With r2SCAN+rVV10, we obtain for monocalcium arsenate (space group P-1, triclinic) a ρ of 3.37 g cm⁻³, an E_hull (compound itself excluded from the hull) of 30 meV/atom and a cohesive energy Ec of 4.29 eV per atom.

Calculations on Ti8GaN4 (space group I4/m, tetragonal) with r²SCAN yield a modulus of rigidity (G) of 74 GPa and a modulus of elasticity in tension of 196 GPa.

With r²SCAN, we obtain for W2SrO6 (space group C2/m, monoclinic) a B0 of 111 GPa.

With r2SCAN+rVV10, we obtain for InAgI4 (space group I-4, tetragonal) a ρ of 5.05 g cm⁻³, an E_hull (compound itself excluded from the hull) of -3 meV/atom and a cohesive energy Ec of 2.44 eV per atom.

Calculations on GaHg2LiS4 (space group I-42m, tetragonal) with r2SCAN+rVV10 yield a magnetic moment per atom of 0.00 μB/atom.

Calculations on Ga3ZnTi2 (space group Cmmm, orthorhombic) with r²SCAN yield a modulus of rigidity (G) of 79 GPa and a modulus of elasticity in tension of 195 GPa.

With PBEsol, we obtain for a (121)-oriented Cd5Au2Ca surface (space group Immm, orthorhombic) a surface energy γ of 0.72 J/m^2.

Calculations on Au2BrCl3 (space group P-1) with HSE06 yield a calculated bandgap energy of 0.26 eV.

With HSE06, we obtain for VAl2O5 (space group Cmcm, orthorhombic) a HSE06 Young's modulus of 253 GPa, a modulus of rigidity (G) of 98.2 GPa, a HSE06 bulk modulus of 197 GPa and a Poisson ratio ν of the polycrystalline aggregate of 0.287.

With r²SCAN, we obtain for Li7TaO6 (space group R3) a magnetic moment per atom of 0.00 μB/atom.

With r²SCAN, we obtain for niobium hemicarbide (space group Pbcn, orthorhombic) a ρ of 7.80 g cm⁻³, an E_hull (compound itself excluded from the hull) of 17 meV/atom, a cohesive energy Ec of 7.40 eV per atom and a DOS at EF of 0.38 per eV per atom. In the lab, Nb2C (hexagonal, P63/mmc) shows a cohesive energy of 8.1 eV per atom (atomization energy from thermochemical data at 298 K). In the lab, Nb2C (phase not stated) shows a density of 7.8 g/cm³.

Calculations on Au2SrSe2 (space group I4_1/amd, tetragonal) with r2SCAN+rVV10 yield a magnetic moment per atom of 0.00 μB/atom.

With r²SCAN, we obtain for ilmenite-type VCuO3 (space group R-3, rhombohedral) an ε_elec from r2SCAN of 17.62.

Calculations on α-Zr (space group P63/mmc) with r²SCAN yield an enthalpy of formation of 0.01 eV per atom.

With PBEsol, we obtain for inverse Heusler Fe2CoSi (space group F-43m) an average volume per atom of 10.6 Å3/atom.

With the RPA on formation and cohesion (on r2SCAN's orbitals), we obtain for L12 GaFe3 a RPA atomization energy per atom of 3.94 eV per atom and a compound formation energy from RPA total energies of -0.099 eV per atom.

With r²SCAN, we obtain for Fe4Pt (space group I4/mmm) a magnetic moment per atom of 2.43 μB/atom.

With r²SCAN, we obtain for Zr6ScN8 (space group Fm-3m, cubic) a magnetic moment per atom of 0.00 μB/atom.

Calculations on SmVO3 (space group Pnma) (double counting: following, kelvin: 600) with r2SCAN+DMFT at 600 K with no U on the anions (remark: 4f levels left out) yield a magnetic-ion contribution to the states at the poorer edge of the DMFT gap (0 if there is no gap or a wide band sets it) of 0.00 %.

Calculations on the (105) surface of La2Co2O3S2 (space group I4/mmm) with r²SCAN (remark: may be polar) yield a surface energy γ of 0.86 J/m^2.

Calculations on the (111) surface of K2TiS3 (space group C2/c) with r²SCAN (remark: perhaps lowered by a distortion) yield a surface energy γ of 0.26 J/m^2.

Calculations on CaHoV2O6 (space group Pc) with HSE06 yield an average volume per atom of 10.9 Å3/atom.

Calculations on CrLuO4 (space group I4_1/amd, tetragonal) with HSE06 yield a calculated bandgap energy of 2.17 eV.

With r²SCAN, we obtain for a (10-12)-oriented Fe3Zr2Si surface (space group P6_3/mmc, hexagonal) a surface energy γ of 2.38 J/m^2.